When the recoil ejection of OSiCl3 from the surface of (0001) face of α-quartz SiO2, 9.7 geminal silanols per nm², modified by replacing OH with Cl (9.7 per nm²) (one run with OSiCl3 recoiling as a unit at an initial 21.11 eV along the outward normal, bound to the surface by 1 O–Si bond, its O starting 2.95 Å below the uppermost atom, 1.44 nm² supercell at 0 K) is calculated with r2SCAN molecular dynamics, the magnetisation integrated within the OSiCl3 group's atomic spheres at t = 100.59 fs is 0.36 Bohr magnetons, the magnetisation integrated within the OSiCl3 group's atomic spheres at t = 122.88 fs is 0.71 Bohr magnetons and the magnetisation integrated within the OSiCl3 group's atomic spheres at t = 145.61 fs is 0.81 Bohr magnetons.